Computed values

At the r²SCAN level, Si_2O≡Si dangling bond near the Si(001)/HfO<sub>2</sub> interface (0.4 Å into the Si from interface 1, the upper (001) face of Si against HfO2, total charge 0, reaction: Si-H + NH3 → Si-NH2 + H2) (remark: one path at one site in one model; the products have a lower arrangement; not checked against measurements) shows an energy of the final configuration relative to an isolated uncharged passivated centre and one NH<sub>3</sub> molecule in vacuum of 0.12 eV.